Simulation summary

Formula	Space group	Case	Functional	Result
palladium sulfate(110) surface	#15	outermost layer half a layer of Pd, subsurface 2 O	r²SCAN	change in distance of the outermost Pd atoms from the slab midplane on relaxation -1.25 angstrom
VRh2Zn	Pmmm	(010) surface, ending in half a plane of Rh over Zn	r²SCAN	change in distance of the outermost Rh atoms from the slab midplane on relaxation -0.21 angstrom